CsMgP (P4/nmm, #129) was studied in TPSS, where its directionally averaged hole effective mass (harmonic mean) equals 0.879 m_0.
Zn5SSe2Te2 (I-4m2) was studied in DFT-r2SCAN, where its directionally averaged hole effective mass (harmonic mean) equals 0.299 m_0.
ZrPd2O6 (P-31m, #162) was studied in DFT-r2SCAN, where its directionally averaged hole effective mass (harmonic mean) equals 1.436 m_0.
NaLi2AgIn2Ga2S8 (C2, #5) was studied in DFT-r2SCAN, where its directionally averaged hole effective mass (harmonic mean) equals 0.715 m_0 and its alloy formation enthalpy from the I-4 parent compounds NaLiInGaS4 and LiAgInGaS4 equals 2.219 meV atom⁻¹.
Within DFT-PBEsol, In2Ga3P4As (Cm) is found to have a directionally averaged hole effective mass (harmonic mean) of 0.149 m_0, a Hill shear modulus of 41.07 GPa, an isotropic Young's modulus in the Voigt–Reuss–Hill (VRH) scheme of 103.9 GPa, a Poisson's ratio from the Hill-averaged bulk and shear moduli of 0.265 and an empirically estimated Vickers hardness of 6.201 GPa.
Hf4ZrSe10 (C2/m, #12) was studied in TM, where its directionally averaged hole effective mass (harmonic mean) equals 0.264 m_0.
A two-dimensional (2D) nanosheet of LaH2I (R-3m, #166) (thickness of 2 layers) was studied in optB88-vdW, where its directionally averaged hole effective mass (harmonic mean) equals 0.401 m_0.
MgAl2Te4 (Ama2, #40) was studied in DFT-PBEsol, where its directionally averaged hole effective mass (harmonic mean) equals 0.470 m_0.
MgZn4Se4Te (Imm2, #44) was studied in DFT-r2SCAN, where its directionally averaged hole effective mass (harmonic mean) equals 0.364 m_0.
A two-dimensional (2D) nanosheet of Hf2SnS6 (P-31m, #162) (1 ML) was studied in rVV10, where its directionally averaged hole effective mass (harmonic mean) equals 0.298 m_0.
Within DFT-PBEsol, SrCaZnN2 (I4mm, #107) (remark: doubtful) is found to have a directionally averaged hole effective mass (harmonic mean) of 0.752 m_0.
Within rev-vdW-DF2, Pb4CdS5 (Immm, #71) is found to have a directionally averaged hole effective mass (harmonic mean) of 0.326 m_0.
A sheet of LiSnBr3 (Cmc21) (1 layer) was studied in r2SCAN+rVV10, where its directionally averaged hole effective mass (harmonic mean) equals 1.158 m_0.
CsRbSr2Sb2 (P4mm, #99) was studied in DFT-PBEsol, where its directionally averaged hole effective mass (harmonic mean) equals 0.737 m_0, its Hill shear modulus equals 6.93 GPa, its isotropic Young's modulus in the Voigt–Reuss–Hill (VRH) scheme equals 18.20 GPa, its alloy formation enthalpy from the P4/nmm parent compounds RbSrSb and CsSrSb equals 1.524 meV atom⁻¹, its Poisson's ratio from the Hill-averaged bulk and shear moduli equals 0.313 and its longitudinal wave velocity of the polycrystalline aggregate equals 2.556 km/s.
Within r2SCAN+D3(BJ), Hf5SSe8Te (Cm, #8) is found to have a directionally averaged hole effective mass (harmonic mean) of 0.284 m_0.
Hg2Al7InSb8Te2 (Pm) was studied in DFT-PBEsol, where its directionally averaged hole effective mass (harmonic mean) equals 0.128 m_0 and its alloy formation enthalpy from the R3m parent compounds HgIn4Sb4Te and HgAl4Sb4Te equals 1.501 meV atom⁻¹.
Ag2AlGaSSe3 (P1) was studied in mBJ (remark: doubtful), where its directionally averaged hole effective mass (harmonic mean) equals 0.788 m_0.
TlAgSnFCl5 (Imm2, #44) was studied in DFT-PBEsol (remark: doubtful), where its directionally averaged hole effective mass (harmonic mean) equals 1.208 m_0.
Within DFT-PBEsol, K2Ir2TeSe3 (Cm, #8) (remark: doubtful) is found to have a directionally averaged hole effective mass (harmonic mean) of 0.848 m_0.
Th4N2Bi2SO (C222, #21) was studied in OFR2, where its directionally averaged hole effective mass (harmonic mean) equals 0.242 m_0 and its alloy formation enthalpy from the I-4m2 parent compounds Th2NBiO and Th2NBiS equals -23.95 meV atom⁻¹.
Within SCAN+rVV10, RhAsP (P21/c) is found to have a directionally averaged hole effective mass (harmonic mean) of 0.253 m_0.
Within DFT-PBEsol, TlHfS2F (P21/m, #11) (remark: doubtful) is found to have a directionally averaged hole effective mass (harmonic mean) of 0.651 m_0.
Within HSE12, Al2SiS (I-42d, #122) is found to have a directionally averaged hole effective mass (harmonic mean) of 0.570 m_0.
Be2SiGePSbAs2 (P1, #1) was studied in DFT-r2SCAN (remark: doubtful: the gap is so narrow that the bands may be inverted), where its directionally averaged hole effective mass (harmonic mean) equals 0.229 m_0.